rev-vdW-DF2 gives Sn$_6$ZrHfS$_{16}$ (space group Cm, monoclinic) a ΔE$_f$ of -0.81 eV per atom.
MS-PBEl predicts that a substitutional nitrogen impurity at the oxygen site (NO) (next to 3 Mg and 1 Zn) in ZnMgO$_2$ (space group Pmc2$_1$, orthorhombic) (1 of 16 replaced) has a net spin magnetisation per cell of 1 Bohr magnetons and a maximum site-projected spin moment of 0.495 Bohr magnetons.
r2SCAN+SOC gives Ta5V4Mo (space group Cm) a N(E) within ~0.4 eV of E$_F$ of 1.327 states/eV per atom.
DFT-HSE06 gives Fe substituting for Zn (site 2 of 6) in MgZn6Se5Te2 (space group R3m) (1 in 18) an energy of substitution of 0.54 eV.
DFT-HSE06 gives the (110) surface of CsPSSe$_2$ (space group Immm, orthorhombic) (17.0 Å thick layer) a computed smallest direct gap of 2.527 eV.
DFT-HSE06 gives BiSc$_2$Se (space group R3m, rhombohedral) (remark: doubtful: it includes the strain energy of another functional's geometry) a ΔE$_f$ of -1.23 eV per atom.
DFT-r2SCAN gives a substitutional sulfur impurity at the tellurium site (STe) in InLa$_5$Te$_4$ (space group I4/m, tetragonal) (1 of 16 replaced) a lattice parameter a of 10.28 Å, a lattice parameter c of 6.484 Å, an average distance from the dopant site to its 6 nearest neighbors of 3.076 Å and a relative change in mean atomic volume of -1.384 %.
MGGAC predicts that Mn4CrSe8 (space group R-3m) has a N(E) within ~0.4 eV of E$_F$ of 0.293 states/eV per atom, a DOS spin polarization near E$_F$ of 99.12 % and a maximum site-projected spin moment of 4.351 Bohr magnetons.